{"compound": "single lithium atom adsorbed on a suspended InSe monolayer", "method": "HSE06 hybrid DFT", "remark": "depends on the cell's size; such values missed their lab check", "transition level above valence band (0/-1) [eV]": 2.54, "transition level below conduction band (0/-1) [eV]": -0.27, "transition level relative to the vacuum level (0/-1) [eV]": -3.90}
{"compound": "the gas-phase dissociation SnH2(OMe2) → SnH(OMe2) + H", "method": "ωB97M-V//ωB97X-D3(BJ)", "remark": "not checked against measurements", "bond dissociation energy at 0 K [eV]": 2.76}
{"compound": "amorphous multicomponent oxide with In, Ga and Zn cations in a mole ratio of 3:1:2", "system": "O atom (bonded to 4 In; 3.91 Å from the defect) at interstitial H (charge -1; as a hydroxyl; nearest metals In at 2.3 Å, In at 2.4 Å, In at 2.4 Å, In at 2.8 Å and In at 2.9 Å)", "method": "r2SCAN meta-GGA", "remark": "not checked against measurements; a learned potential made the glass; it may ionize in a larger cell; metals trap two of the electrons, and in HSE06 such forms are almost never as stable as charge +1; without the cell's charged background, about 0.2 eV higher per unit of positive charge; with the core hole its sign may differ", "initial-state O 1s binding-energy shift (relative to its element's mean in the defect-free film) [eV]": -0.02, "initial-state O 1s binding-energy shift (relative to the same atom without the defect) [eV]": -0.05}
{"compound": "H2S adsorbed on the clean Au(111) surface", "system": "molecular adsorbate, areal density 0.86 nm⁻²", "method": "r2SCAN+rVV10", "remark": "the real surface's reconstruction is left out", "deformation energy of the surface [eV]": 0.02, "deformation energy of the adsorbate [eV]": 0.00, "interaction energy of the deformed adsorbate and surface [eV]": -0.54, "nonlocal dispersion term of the adsorption energy [eV]": -0.21, "zero-point energy change on adsorption [eV]": 0.05, "highest harmonic wavenumber of the adsorbate [cm-1]": 2664}
{"compound": "cubic TiN", "space_group": "Fm-3m", "system": "relaxed [100] tensile loading at a fixed hydrostatic pressure of −2 GPa, stress and strain measured from equilibrium at that pressure", "method": "r2SCAN meta-GGA", "strain enthalpy (at 1% tensile strain) [meV/atom]": 1.7, "strain enthalpy (at 2.5% tensile strain) [meV/atom]": 9.6, "strain enthalpy (at 5% tensile strain) [meV/atom]": 34.1, "strain enthalpy (at 7.5% tensile strain) [meV/atom]": 69.3}
{"compound": "interface between fcc Al(111) and MoSi2(110) (space group C11b)", "system": "stack order bottom → top, 7:3 coincidence-lattice match, strained by at most 2.5%, twist angle 19° between consecutive crystals' close-packed rows", "method": "r2SCAN + Landauer transport", "remark": "this method missed its lab check on sharp joins of pure metals; an idealized interface; sensitive to the cell, as the crystal has few channels", "specific resistance [fΩ m²]": 9.02, "mean electron reflection probability (incident from the lower Al) [%]": 94.5, "mean electron reflection probability (incident from the upper MoSi2) [%]": 36.3, "Landauer conductance per area [×10¹⁵ S/m²]": 0.07248}
{"compound": "gas-phase electron-impact dissociative ionization e + CHF2Cl → CHFCl⁺ + F + 2e", "method": "ωB97M-V//ωB97X-D3(BJ)", "thermochemical threshold energy at 0 K [eV]": 13.40}
{"compound": "one Co atom on free-standing pristine monolayer 1T-HfS2", "method": "rev-vdW-DF2 on r2SCAN+rVV10 geometries", "remark": "the same calculation in r2SCAN+rVV10 missed its lab check", "binding energy (at its deepest site, against the free atom, positive if bound) [eV]": 3.98, "energy relative to the free atom (at the transition state for passing through) [eV]": -1.74}
{"compound": "hexagonal SiC", "space_group": "P63mc", "system": "S substituting for C at the (0001) single Shockley-type stacking fault, (4,2) in Zhdanov notation,, 6H stacking, Zhdanov indices ordered towards the Si face, total charge 0 e", "method": "r2SCAN meta-GGA", "remark": "the charge may not stay on the guest", "Bader charge of S (on the site nearest the fault plane) [e]": -1.63, "distance from S to its nearest atom (on the site nearest the fault plane) [Å]": 2.193, "Bader charge of S (far from the fault) [e]": -1.65, "distance from S to its nearest atom (far from the fault) [Å]": 2.198, "relaxation volume (far from the fault) [Å³]": 10.3}
{"compound": "rutile GeO2", "space_group": "P42/mnm", "system": "N on O's site next to a vacancy of O, charge +1, atom: N with 3 Ge at 1.79 to 1.93 Å, part of the defect", "method": "r2SCAN ΔSCF", "remark": "such values missed their lab check", "core-level N 1s binding-energy shift (relative to N on O's site at charge -1) [eV]": 1.52, "initial-state part of the N 1s shift (relative to N on O's site at charge -1) [eV]": 1.62, "final-state (screening) part of the N 1s shift (relative to N on O's site at charge -1) [eV]": -0.10}
{"compound": "amorphous Si3N4, surface groups: 4.3 NH2/nm² + 4.3 NH/nm²", "system": "reaction [C6H5S]* + HfCl4 → Cl* + [C6H5S]HfCl3 at a full inhibitor layer of benzenethiol (bound by PhSH + NH2* → C6H5S* + NH3; 3.4 per nm²), less one molecule per cell,, cell footprint 1.16 nm², gas pressure set to 10 Pa", "method": "transition-state theory on HSE06-D3(BJ)//r2SCAN+rVV10", "remark": "not checked against measurements; an unconfirmed saddle; its edge-sharing tetrahedra may be unusually reactive; one patch of a glass that a learned potential made; the slab has a lower form; with estimated vibrations", "log10 of the rate constant of the reaction from the adsorbed state in s⁻¹ (250 °C)": -6.0}
{"compound": "polar dissociation of an isolated WCl3Br molecule to WCl3⁺ and Br⁻ by electron impact", "method": "CCSD(T)//ωB97X-D3(BJ)", "remark": "not checked against measurements; a ground state's spin is unsure", "thermochemical threshold energy at 0 K [eV]": 8.12}
{"compound": "H-terminated Si(110) (one H per surface Si atom)", "system": "etch step (*Si)(*SiH)2SiH + H2(g) → (*SiH)2SiH2 + *SiH (H2 breaking the Si-Si back bond), A_cell = 1.25 nm²", "method": "HSE06-D3(BJ)//r2SCAN+rVV10 with a CCSD(T) cluster correction", "remark": "not checked against measurements", "adsorption energy before reaction (negative if bound) [eV]": -0.05, "reaction energy (from the separated reactants to the product) [eV]": 0.42}
{"compound": "aqueous-phase conversion of [CoCl(H2O)5]⁺ to [CoCl(OH)(H2O)3] with release of H2O and H⁺", "method": "PBE0-D3(BJ)/SMD//B3LYP-D4 with no outer waters and a literature proton hydration energy", "remark": "the same calculation in ωB97M-V/SMD missed its lab check; the method's mean absolute error on like measurements is 4.1 log units", "pKa at 25 °C": 10.2}
{"compound": "gas-phase reaction ReCp(CO)2(PF3) → ReCp(CO)(PF3) + CO", "method": "CCSD(T)//PBE0-D3(BJ)", "remark": "not checked against measurements", "bond dissociation enthalpy at 298 K [kJ/mol]": 282.6}
{"compound": "bare Cu(111) slab", "system": "surface Cu atom (bonded to 9 Cu, and to O of the adsorbate; 0.1 Å above the adsorbate-free surface's top heavy atom) beside intact adsorbed iPrOH, adsorbate coverage of 1.14 per nm²", "method": "PBEsol ΔSCF on r2SCAN+rVV10 geometries", "core-level Cu 2p3/2 binding energy (from the Fermi level, calibrated to one measured line) [eV]": 932.43, "core-level Cu 2p3/2 binding-energy shift (relative to the substrate's own line) [eV]": -0.39}